ωB97X-D3(BJ) predicts that the gas-phase abstraction reaction of VOCl3 with CH3 to give VOCl2 and CH3Cl has a net atomic charge of V in the first product by Hirshfeld partitioning of 0.57 e, an interatomic distance R(C-Cl) of the newly created bond in the second product of 1.77 Å, a MBO of the newly formed C–Cl bond in product 2 of 0.97 and a Hirshfeld atomic charge of C in the second reaction product of -0.08 e.